Calculated properties

r²SCAN shifted to the HSE06 gap run on Ba2MgO7Si2 [P-421m, tetragonal] finished: photon energy hν at the 1 per micron onset of direct absorption = 6.77 eV, theoretical optical absorption onset relative to Eg = 0.50 eV, photon energy hν at the 10 per micron onset of direct absorption = 7.40 eV, coefficient of direct absorption for 589 nm light = 0.00 per μm, ideal solar cell efficiency for a 0.5 μm thick absorber with direct absorption only = 0.0 %